Calculated properties

Q: What does GGA-PBE give for H in W containing 10 ppm of vacancies at 480 °C?
A: The diffusion barrier is 0.159 eV and the trap-site binding energy is 1.29 eV.

Q: What does GGA-PBE give for H in Cu with 10 ppm Ti at 500 °C?
A: The diffusion barrier is 0.355 eV and the trap-site binding energy is 0.177 eV.

Q: What does GGA-PBE give for H in Rh containing 100 ppm Ir at 170 °C?
A: The diffusion barrier is 0.480 eV and the trap-site binding energy is -0.0126 eV.

Task: estimate the GGA-PBE result for H in W containing 8 ppm Nb at 280 °C.
Answer: diffusion barrier 0.159 eV and trap-site binding energy 0.157 eV